Calculated properties

r²SCAN-D4 on a saddle from the learned potential OrbMol-v2 gives the gas-phase ligand exchange Pt(MeCp)(CH3)3 + GeH4 → PtH(MeCp)(CH3)2 + GeH3CH3 (remark: not checked against measurements; DFT didn't confirm this saddle) an electronic energy of the singlet transition state relative to the separated reactants of 119.2 kJ mol⁻¹.
PBE0-D3(BJ) on a saddle from the learned potential OrbMol-v2 predicts that the gas-phase protolysis RuH2(O)F2 + H2 → RuH3(O)F + HF (remark: not checked against measurements; DFT didn't confirm this saddle; a species has a lower, rearranged form) has an electronic energy of the singlet transition state relative to the separated reactants of 101.4 kJ mol⁻¹.
ωB97M-V on a saddle from the learned potential OrbMol-v2 gives the gas-phase ligand-exchange reaction WHCl<sub>5</sub> + SiH<sub>4</sub> → WH<sub>2</sub>Cl<sub>4</sub> + SiH<sub>3</sub>Cl (remark: not checked against measurements; DFT didn't confirm this saddle) an electronic energy of the singlet transition state relative to the separated reactants of 9.1 kJ mol⁻¹.
PW6B95-D3(BJ) on a saddle from the learned potential OrbMol-v2 predicts that the gas-phase oxidative addition IrCp + CH4 → IrH(CH3)Cp (remark: not checked against measurements; DFT didn't confirm this saddle; strong spin-orbit coupling is left out) has a TS electronic energy relative to the isolated reactants (singlet surface, step 1 of 2) of 32.7 kJ mol⁻¹ and an E(TS1) − E(separated reactants), triplet path, step 1 of 2 of -3.4 kJ mol⁻¹.
PBE0-D3(BJ) on a saddle from the learned potential OrbMol-v2 predicts that the gas-phase abstraction reaction of Cl atoms with Al(C<sub>2</sub>H<sub>5</sub>)<sub>3</sub> to give Al(CH<sub>3</sub>CH)(C<sub>2</sub>H<sub>5</sub>)<sub>2</sub> and HCl (remark: not checked against measurements; DFT didn't confirm this saddle) has a relative electronic energy of the doublet TS (separated reactants = 0) of -78.0 kJ mol⁻¹.
ωB97M-V on a saddle from the learned potential OrbMol-v2 predicts that the gas-phase oxidative addition Cu(acac) + CH4 → CuH(acac)(CH3) (acac: acetylacetonate) (remark: not checked against measurements; DFT didn't confirm this saddle) has an E(TS) − E(separated reactants), triplet path of 411.8 kJ mol⁻¹.
PBE0-D3(BJ) on a saddle from the learned potential OrbMol-v2 predicts that the gas-phase oxidative addition MoBr4 + CH3OH → MoH(CH3O)Br4 (remark: not checked against measurements; DFT didn't confirm this saddle) has an E(TS) − E(separated reactants), triplet path of 218.5 kJ mol⁻¹.
PW6B95-D3(BJ) on a saddle from the learned potential OrbMol-v2 predicts that the gas-phase ligand exchange Ni(CH2CHCH2)Cp + Ga(CH3)3 → Ni(CH3)Cp + Ga(CH2CHCH2)(CH3)2 (remark: not checked against measurements; DFT didn't confirm this saddle) has a TS electronic energy relative to the isolated reactants (singlet surface, step 1 of 2) of 31.4 kJ mol⁻¹.
ωB97M-V on a saddle from the learned potential OrbMol-v2 predicts that the gas-phase ligand-exchange reaction RuOF<sub>4</sub> + SiH<sub>2</sub>Cl<sub>2</sub> → RuOClF<sub>3</sub> + SiH<sub>2</sub>ClF (remark: not checked against measurements; DFT didn't confirm this saddle) has a TS electronic energy relative to the isolated reactants (singlet surface, step 1 of 2) of 16.6 kJ mol⁻¹.
PBE0-D3(BJ) on a saddle from the learned potential OrbMol-v2 gives RhCl(CO)2 + Cl2 → RhCl3(CO)2 (gas phase, oxidative addition) (remark: not checked against measurements; DFT didn't confirm this saddle) an electronic energy of the singlet transition state relative to the separated reactants of -26.0 kJ mol⁻¹.
ωB97M-V on a saddle from the learned potential OrbMol-v2 predicts that the gas-phase conversion of Pt(OH)Cl(CO)<sub>2</sub> to Pt(OH)<sub>2</sub>(CO)<sub>2</sub> via protonolysis by H<sub>2</sub>O with release of HCl (remark: not checked against measurements; DFT didn't confirm this saddle) has a TS electronic energy relative to the isolated reactants (singlet surface, step 1 of 2) of 58.2 kJ mol⁻¹ and a TS electronic energy relative to the isolated reactants (singlet surface, step 2 of 2) of 55.1 kJ mol⁻¹.
PW6B95-D3(BJ) on a saddle from the learned potential OrbMol-v2 predicts that the gas-phase conversion of RhCl(CO)<sub>2</sub> to Rh(CH<sub>3</sub>S)(CO)<sub>2</sub> via protonolysis by CH<sub>3</sub>SH with release of HCl (remark: not checked against measurements; DFT didn't confirm this saddle) has an electronic energy of the singlet transition state relative to the separated reactants of -19.5 kJ mol⁻¹.
r²SCAN-D4 on a saddle from the learned potential OrbMol-v2 predicts that the gas-phase protolysis W(CH3O)2Cl3 + CH3OH → W(CH3O)3Cl2 + HCl (remark: not checked against measurements; DFT didn't confirm this saddle; strong spin-orbit coupling is left out) has a relative electronic energy of the doublet TS (separated reactants = 0) of -19.3 kJ mol⁻¹.
PW6B95-D3(BJ) on a saddle from the learned potential OrbMol-v2 predicts that the gas-phase protolysis Co(CH2CHCH2)(CO)3 + HI → CoI(CO)3 + CH3CHCH2 (remark: not checked against measurements; DFT didn't confirm this saddle) has an E(TS) − E(separated reactants), triplet path of 78.4 kJ mol⁻¹.